DFT results

Q: What does r2SCAN+rVV10 give for (1,3-cyclohexadiene)(methylcyclopentadienyl)iridium adsorbed on amorphous SiO2 with 4.1 OH/nm² (1.45 nm² supercell) (remark: one patch of a glass that a learned potential made; the slab has a lower form)?
A: The shortest iridium–hydrogen distance, from the molecule to the surface is 2.49 Å and the Bader charge of the adsorbate is 0.11 e.